First-principles data

* amorphous form of Ga2O3, O vacancy with one H 2.5 Å away (charge 0; as H on metal; the missing O was bonded to 3 Ga; the metals nearest to the vacant site are Ga at 1.8 Å, Ga at 1.8 Å, Ga at 2.5 Å, Ga at 3.1 Å and Ga at 3.4 Å): hybrid DFT (HSE06) (remark: not checked against measurements; a learned potential made the glass) E(q) − [E(q+1) + E(q−1)]/2 (positive means charge state q is never stable) 1.32 eV